Na2MnSiSe4 [P-4], neutral Si-on-Mn antisite (site 2 of 2), 32-atom cell, from the pure elements
functional: r2SCAN
formation energy E$_{f}$: 3.1 eV

Li$_{2}$InGaSe$_{4}$ [I$\bar{4}$], point defect Ga$_\text{Li}^{×}$ (site 1 of 2), 40-atom supercell, referenced to the pure elements
functional: WC
remark: doubtful: it includes the strain energy of another functional's geometry
formation energy E$_{f}$: 2.9 eV

Cd$_{7}$ZnSeTe$_{7}$ [R3m], point defect Vac$_\text{Te}^{×}$ (site 6 of 7), 48-atom supercell, referenced to the pure elements
functional: r2SCAN
formation energy E$_{f}$: 2.8 eV

CaLaZn [I4mm], point defect La$_\text{Ca}^{×}$, 27-atom supercell, referenced to the pure elements
functional: HSE06
remark: doubtful: it includes the strain energy of another functional's geometry
formation energy E$_{f}$: -0.2 eV